crystal  space group  theory  long-wavelength refractive index  optical dielectric constant  long-wavelength Δn  birefringence (λ = 589 nm)  lowest photon energy with direct absorption coefficient α_dir ≥ 1 μm⁻¹ [eV]  theoretical offset of the absorption onset above the band gap [eV]
trigonal Br6CsRuTl  P312, no. 149  r2SCAN+rVV10 shifted to the HSE06 gap  2.50  6.25  0.777  1.661  1.42  0.11